{"compound": "amorphous Ga-Zn oxide (Ga:Zn = 1:1)", "system": "Zn atom (bonded to 4 O at 1.94 to 2.10 Å), defect-free, quenched sample 7", "method": "r2SCAN with semicore states", "remark": "such values missed their lab check; a learned potential made the glass", "C_Q (e²qQ/h) of ⁶⁷Zn [MHz]": 12.1}
{"compound": "amorphous In-Zn oxide (In:Zn = 1:3)", "system": "Zn atom (bonded to 4 O; 3.40 Å from the defect) at interstitial H (charge -1; as a hydroxyl; nearest metals In at 2.6 Å, Zn at 2.7 Å, In at 2.7 Å, Zn at 2.9 Å and Zn at 2.9 Å)", "method": "r²SCAN", "remark": "such values missed their lab check; a learned potential made the glass; it may ionize in a larger cell; metals trap two of the electrons, and in HSE06 such forms are almost never as stable as charge +1; includes a lasting rearrangement of the glass", "C_Q (e²qQ/h) of ⁶⁷Zn [MHz]": 20.7, "asymmetry parameter of the nuclear quadrupole interaction": 0.33}
{"compound": "amorphous InGaZnO_x (In/Ga/Zn molar ratio 2/1/2)", "system": "Zn atom (bonded to 4 O; to 5 O without the defect; 2.80 Å from the defect) at an O vacancy (charge +2; the missing O was bonded to 2 In and 1 Zn; nearest metals In at 1.7 Å, In at 2.4 Å, Zn at 2.8 Å, Ga at 3.1 Å and Zn at 3.5 Å)", "method": "r²SCAN", "remark": "such values missed their lab check; a learned potential made the glass", "C_Q (e²qQ/h) of ⁶⁷Zn [MHz]": 11.3, "asymmetry parameter of the nuclear quadrupole interaction": 0.80}
{"compound": "amorphous In-Zn oxide (In:Zn = 1:5)", "system": "Zn atom (bonded to 4 O; 3.64 Å from the defect) at an O vacancy (charge 0; the missing O was bonded to 4 Zn; nearest metals Zn at 1.6 Å, Zn at 1.7 Å, Zn at 1.8 Å, Zn at 2.5 Å and In at 3.0 Å)", "method": "r²SCAN", "remark": "such values missed their lab check; a learned potential made the glass; it may ionize in a larger cell; the sign means little, as η is near 1", "C_Q (e²qQ/h) of ⁶⁷Zn [MHz]": -36.5, "asymmetry parameter of the nuclear quadrupole interaction": 0.90}
{"compound": "amorphous In-Zn oxide (In:Zn = 1:2)", "system": "Zn atom (bonded to 4 O; 2.46 Å from the defect) at an O vacancy holding two H (charge 0; as two H on metals; the missing O was bonded to 2 In and 1 Zn; nearest metals Zn at 1.8 Å, In at 1.9 Å, In at 2.4 Å, In at 3.1 Å and Zn at 3.6 Å)", "method": "r²SCAN", "remark": "such values missed their lab check; a learned potential made the glass", "C_Q (e²qQ/h) of ⁶⁷Zn [MHz]": -18.4, "asymmetry parameter of the nuclear quadrupole interaction": 0.39}
{"compound": "amorphous InZnO_x (In/Zn = 1/1)", "system": "Zn atom (bonded to 4 O; 2.58 Å from the defect) at interstitial H (charge -1; as a hydroxyl; nearest metals In at 2.6 Å, Zn at 2.6 Å, In at 2.6 Å, In at 2.9 Å and Zn at 2.9 Å)", "method": "HSE06 on r2SCAN geometries", "remark": "such values missed their lab check; a learned potential made the glass; metals trap two of the electrons, and in HSE06 such forms are almost never as stable as charge +1; includes a lasting rearrangement of the glass", "C_Q (e²qQ/h) of ⁶⁷Zn [MHz]": -24.7}
{"compound": "amorphous Ga-Zn oxide (Ga:Zn = 1:5)", "system": "Zn atom (bonded to 5 O; 3.99 Å from the defect) at an O vacancy (charge 0; the missing O was bonded to 1 Ga and 2 Zn; nearest metals Zn at 1.6 Å, Zn at 1.6 Å, Ga at 2.4 Å, Zn at 2.7 Å and Zn at 2.8 Å)", "method": "LAK on r2SCAN geometries", "remark": "such values missed their lab check; a learned potential made the glass", "C_Q (e²qQ/h) of ⁶⁷Zn [MHz]": -23.1}
{"compound": "amorphous In-Ga-Zn oxide (In:Ga:Zn = 2:1:3)", "system": "Zn atom (bonded to 4 O; 2.80 Å from the defect) at an O vacancy (charge +2; the missing O was bonded to 2 In and 1 Zn; nearest metals In at 2.3 Å, In at 2.5 Å, Zn at 2.8 Å, Ga at 2.9 Å and Ga at 3.0 Å)", "method": "HSE06 on r2SCAN geometries", "remark": "such values missed their lab check; a learned potential made the glass; the sign means little, as η is near 1", "C_Q (e²qQ/h) of ⁶⁷Zn [MHz]": -37.1}